Simulation summary

Ag2GaAlTe4 [I-4, #82] was studied in HSE06, where its calculated minimum direct energy gap equals 1.59 eV. Within r²SCAN+rVV10, FeAsS [P21/c] is found to have a magnetic moment per atom of 0.0 μB/atom. MgSnP2 [P-4m2, #115] was studied in DD-RSH-CAM with spin-orbit coupling, where its calculated band gap equals 1.5 eV. Ta2WOs [Fm-3m] was studied in r2SCAN, where its root mean square Fermi velocity equals 6.19 10⁵ m/s.